Compound, Symmetry, System, Functional, Remark, Result
amorphous InGaZnO₄ bearing 6.9 OH groups per square nanometer, -, "surface O atom (bonded to H and In, and to Al of the adsorbate; 0.3 Å above the adsorbate-free surface's top heavy atom) beside the adsorbed product of the step O-AlEt2* + H2O → O-AlEt(OH)* + C2H6 (earlier: AlEt3 monomer binds at O-H and loses Et as C2H6), coverage 0.86 per nm²", r2SCAN on r2SCAN+rVV10 geometries, "one small patch, and a learned potential made the glass; the surface is metastable, as it has a lower form; the product may have lower forms", "Bader charge of O (ground state) -1.39 e; Bader charge of O (with the core hole, counting its charge) -0.84 e"
clean m-HfO₂(1̄11), -, "surface O atom (bonded to 2 Hf, and to Ta of the adsorbate; 0.2 Å above the adsorbate-free surface's top heavy atom) beside the adsorbed product of the step Ta(NMe2)5 → Ta(NMe2)4* + NMe2*, coverage 0.76 per nm²", r2SCAN on r2SCAN+rVV10 geometries, the product may have lower forms, "Bader charge of O (ground state) -1.26 e; Bader charge of O (with the core hole, counting its charge) -0.79 e"
bare W(110), -, "O atom (in CO; bonded to C, and to 2 W of the surface) of reacted COS (split into CO (on W) and S (on W)), coverage 0.88 per nm²", r2SCAN on r2SCAN+rVV10 geometries, other products may be lower, "Bader charge of O (ground state) -1.18 e; Bader charge of O (with the core hole, counting its charge) -0.78 e; adsorbate's gain of Bader electrons with the core hole (which overstates the charge transfer) 0.85"
hydroxylated α-Al₂O₃(0001) surface with 15.3 bridging OH groups per nm², -, "surface O atom (bonded to 2 Al, and to Al of the adsorbate; 0.1 Å below the adsorbate-free surface's top heavy atom; one of 2 alike) beside the adsorbed product of the step O-H* + O-AlMe2* → (O)2AlMe* + CH4 (earlier: AlMe3 monomer binds at O-H and loses Me as CH4), coverage 0.73 per nm²", r2SCAN on r2SCAN+rVV10 geometries, the product may have lower forms, "Bader charge of O (ground state) -1.65 e; Bader charge of O (with the core hole, counting its charge) -0.93 e; range of the initial-state O 1s shifts over the like atoms (highest less lowest) 0.17 eV"
bare Ir(111), -, "O atom (in C3NiO3; bonded to C; O-C 1.14 Å) of the adsorbed product of the step Ni(CO)4 → Ni(CO)3* + CO*, coverage 0.98 per nm²", r2SCAN on r2SCAN+rVV10 geometries, "the product may have lower forms; a charge-transfer final state, so the main line may lie higher", "Bader charge of O (with the core hole, counting its charge) -0.71 e; adsorbate's gain of Bader electrons with the core hole (which overstates the charge transfer) 0.90"
(111) surface of platinum with 25% of its fcc hollows occupied by oxygen in a 2×2 superstructure, -, "O atom (in OH; bonded to H, and to Pt of the surface) of reacted acetic acid (split into C2H3O (on O and Pt) and OH (on Pt)), coverage 0.94 per nm²", r2SCAN on r2SCAN+rVV10 geometries, other products may be lower, "Bader charge of O (ground state) -0.99 e; Bader charge of O (with the core hole, counting its charge) -0.75 e; adsorbate's gain of Bader electrons with the core hole (which overstates the charge transfer) 0.60"
tetragonal GeO₂, -, "Au substituting for Ge, charge +1, atom: O with 2 Ge at 1.88 to 1.93 Å and 1 Au at 1.97 Å, 2.0 Å from the defect", r2SCAN, -, Bader charge of O (ground state) -1.06 e; change in the Bader charge of O (from the perfect crystal) 0.23 e
"hydroxylated ZnO(101̄0) surface of wurtzite with 3.0 terminal OH, 3.0 bridging OH and 3.0 H₂O molecules per nm²", -, "O atom (in C5H7O2; bonded to C, and to Zn of the surface; one of 2 alike) of reacted acetylacetone (enol) (split into C5H7O2 (on Zn) and H (on O)), coverage 0.75 per nm²", r2SCAN on r2SCAN+rVV10 geometries, other products may be lower, "Bader charge of O (ground state) -1.23 e; Bader charge of O (with the core hole, counting its charge) -0.74 e; adsorbate's gain of Bader electrons with the core hole (which overstates the charge transfer) 0.16; range of the initial-state O 1s shifts over the like atoms (highest less lowest) 0.18 eV"
rhombohedral LaAlO₃, -, "Hf–vacancy complex (Hf(Al)–V(Al)), charge -2, atom: O with 1 Hf at 1.96 Å and 4 La at 2.36 to 2.96 Å, 1.9 Å from the defect", r2SCAN, -, Bader charge of O (ground state) -1.30 e; change in the Bader charge of O (from the perfect crystal) 0.25 e
added oxygen atom in amorphous VN, -, "begun with parallel moments, in one cell, at the highest saddle of the easiest endless path, with nearby atoms V 1.93, V 1.98, V 2.00 Å away", PBEsol, a learned potential made the glass, Bader charge of O -1.07 e; rough partial volume of O 5.6 Å³; largest displacement of a host atom (one of N) 1.16 Å
baddeleyite (ZrO₂), -, "C–Nb complex (C(O)–Nb(Zr)), charge +3, on the O site with 3 Zr at 2.05 to 2.16 Å", r2SCAN, -, Bader charge of O (mean over 2 atoms 1.7 Å from the defect's centre) -1.19 e; Bader charge of O (one atom 2.3 Å from the defect's centre) -1.32 e; Bader charge of O (one atom 2.6 Å from the defect's centre) -1.30 e; Bader charge of Zr (mean over 2 atoms 2.9 Å from the defect's centre) 2.62 e; Bader charge of O (one atom 2.9 Å from the defect's centre) -1.29 e; Bader charge of O (one atom 3.1 Å from the defect's centre) -1.30 e
bare hexagonal La2O3(0001), -, "surface O atom (bonded to 3 La, and to Si of the adsorbate; 0.6 Å above the adsorbate-free surface's top heavy atom) beside intact adsorbed SiMe2(NMe2)2, coverage 0.83 per nm²", r2SCAN on r2SCAN+rVV10 geometries, -, Bader charge of O (ground state) -1.53 e
C-type (bixbyite) Y₂O₃(111) without adsorbates, -, "O atom (bonded to Mo, and to Y of the surface) of intact adsorbed MoO2Cl2, coverage 0.52 per nm²", r2SCAN on r2SCAN+rVV10 geometries, "partly dissociated, with a bond stretched by over 18%; at best metastable, as a reacted form is lower; less sure, as electrons probably drifted into a level that the hole pulls down", "Bader charge of O (with the core hole, counting its charge) -0.63 e; adsorbate's gain of Bader electrons with the core hole (which overstates the charge transfer) 0.37"
"Ge(100)-(2×1), with one OH and one H on each dimer, and every OH on the same side of the row", -, "surface O atom (bonded to Ge, and to Si of the adsorbate; level with the adsorbate-free surface's top heavy atom) beside the adsorbed product of the step O-H* + SiH2(NEt2)2 → O-SiH2(NEt2)* + HNEt2, coverage 0.78 per nm²", r2SCAN on r2SCAN+rVV10 geometries, the product may have lower forms, "Bader charge of O (ground state) -1.45 e; Bader charge of O (with the core hole, counting its charge) -0.86 e"
added oxygen atom in amorphous Hf₄₁Si₁₁N₄₈, -, "in one cell, at the most stable site, with nearby atoms Hf 2.13, Hf 2.18, Hf 2.21, Hf 2.34, Hf 2.35 Å away", r2SCAN, a learned potential made the glass, Bader charge of O -1.35 e; rough partial volume of O 6.4 Å³; largest displacement of a host atom (one of N) 0.94 Å
ZrSiO₄, #141, "N–vacancy complex (N(O)–V(O)), charge -1", r2SCAN, -, Bader charge of O (one atom 3.2 Å from the defect's centre) -1.47 e; Bader charge of O (mean over 2 atoms 3.3 Å from the defect's centre) -1.50 e; Bader charge of O (mean over 2 atoms 3.8 Å from the defect's centre) -1.47 e; Bader charge of O (mean over 2 atoms 4.0 Å from the defect's centre) -1.49 e
HfZrO4, Pc, "C on O's site next to Sr on Hf's site, polar orthorhombic phase, Hf and Zr in alternate (001) planes, charge 0, on the O site with 2 Zr at 2.04 to 2.16 Å and 1 Hf at 2.13 Å", r2SCAN, -, Bader charge of O (one atom 3.8 Å from the defect's centre) -1.33 e; Bader charge of O (one atom 4.1 Å from the defect's centre) -1.32 e
"TiN(111), with a full layer of NH in the places of the next N", -, "O atom (bonded to C and Hf; accepting an H bond from N; one of 4 alike) of intact adsorbed Hf(OMe)4, coverage 1.08 per nm²", r2SCAN on r2SCAN+rVV10 geometries, an idealized termination, Bader charge of O (ground state) -1.22 e; range of the initial-state O 1s shifts over the like atoms (highest less lowest) 0.07 eV
Ru(0001) with one hcp-bound O atom per four top-layer Ru atoms (2×2 periodicity), -, "O atom (in C12H9Co2O6; bonded to C, and to Ru of the surface; O-C 1.24 Å, O-surface Ru 2.19 Å; one of 2 alike) of reacted dicobalt hexacarbonyl tert-butylacetylene (split into C12H9Co2O6 (on O and Ru) and H (on Ru)), coverage 0.57 per nm²", r2SCAN on r2SCAN+rVV10 geometries, other products may be lower, "Bader charge of O (ground state) -1.11 e; Bader charge of O (with the core hole, counting its charge) -0.74 e; adsorbate's gain of Bader electrons with the core hole (which overstates the charge transfer) 0.86; range of the initial-state O 1s shifts over the like atoms (highest less lowest) 0.10 eV"
β-Ga₂O₃, #12, "Li–S complex (Li(Ga)–S(O)), charge 0, on the Ga site with 4 O at 1.84 to 1.87 Å and the O site with 3 Ga at 1.84 to 1.94 Å", r2SCAN, -, Bader charge of O (mean over 2 atoms 3.3 Å from the defect's centre) -1.31 e; Bader charge of Ga (one atom 3.4 Å from the defect's centre) 1.88 e; Bader charge of O (one atom 3.4 Å from the defect's centre) -1.31 e; Bader charge of O (one atom 3.5 Å from the defect's centre) -1.31 e; Bader charge of Ga (mean over 2 atoms 3.5 Å from the defect's centre) 1.97 e; Bader charge of O (one atom 3.6 Å from the defect's centre) -1.30 e
bare NiAl (110) substrate, -, "O atom (bonded to W, and to Al of the surface) of intact adsorbed WOCl4, coverage 1.08 per nm²", r2SCAN on r2SCAN+rVV10 geometries, "partly dissociated, with a bond stretched by over 18%", "Bader charge of O (ground state) -1.11 e; Bader charge of O (with the core hole, counting its charge) -0.77 e; adsorbate's gain of Bader electrons with the core hole (which overstates the charge transfer) 0.86"
clean (0001) surface of cobalt, -, "O atom (bonded to H and C) of intact adsorbed tBuCOOH, coverage 1.19 per nm²", r2SCAN on r2SCAN+rVV10 geometries, -, "Bader charge of O (ground state) -1.22 e; Bader charge of O (with the core hole, counting its charge) -0.79 e; adsorbate's gain of Bader electrons with the core hole (which overstates the charge transfer) 0.80"
GaAs(110) with one OH on each surface Ga atom and one H on each surface As atom, -, "surface O atom (bonded to Ga, and to Si of the adsorbate; 0.1 Å below the adsorbate-free surface's top heavy atom) beside the adsorbed product of the step O-H* + SiH3(NiPr2) → O-SiH3* + HNiPr2, coverage 0.74 per nm²", r2SCAN on r2SCAN+rVV10 geometries, "the surface is metastable, as it has a lower form; the product may have lower forms", "Bader charge of O (ground state) -1.48 e; Bader charge of O (with the core hole, counting its charge) -0.87 e"
hydroxylated anatase TiO₂(001) slab with 4.7 terminally bound OH per nm² of surface, -, "surface O atom (bonded to Ti, and to Si of the adsorbate; accepting an H bond from O; 0.1 Å above the adsorbate-free surface's top heavy atom) beside the adsorbed product of the step O-H* + Si2Cl6 → O-Si(SiCl3)Cl2* + HCl (SiCl3 = trichlorosilyl), coverage 0.78 per nm²", r2SCAN on r2SCAN+rVV10 geometries, the real surface's full reconstruction is left out; the product may have lower forms, "Bader charge of O (ground state) -1.42 e; Bader charge of O (with the core hole, counting its charge) -0.85 e"